First-principles data

a regular Si-Si bond + N near the SiO2/Si(001) interface (model 2) (d_int = 1.9 Å (in Si, from interface #1)) was studied in r2SCAN (remark: one site in one model; the defect moves or rebonds away from this site; the same calculation in HSE06 missed its lab check), where its trap energy ET − EV for the +1/0 transition, referenced to the Si valence band equals 0.58 eV.
interstitial C near the interface of HfO2/SiO2 on Si(001) (model 2) (0.1 Å into the amorphous SiO2 from interface 3, the second interface of SiO2 with HfO2, bonded to 2 O + 1 Si at charge +2, bonded to 1 Hf + 1 O + 1 Si at charge -1) was studied in HISS (remark: one site in one model; a metastable level in HSE06; includes a wider rearrangement of the stack; not converged with the cell's size; the same calculation in HSE06 missed its lab check), where its trap energy ET − EV for the +2/+1 transition, referenced to the Si valence band equals 0.73 eV and its trap energy ET − EV for the +1/0 transition, referenced to the Si valence band equals 0.73 eV.
oxygen vacancy near the Si4O5N2/Si(001) interface (at a depth of 4.8 Å in amorphous Si4O5N2 from interface 2, 2-fold coordinated by Si) was studied in TASK (remark: one site in one model; one charge is only metastable; its rebonding leaves an atom further out short of a bond; not converged with the cell's size; the same calculation in HSE06 missed its lab check), where its trap energy ET − EV for the +2/0 transition, referenced to the Si valence band equals -0.55 eV.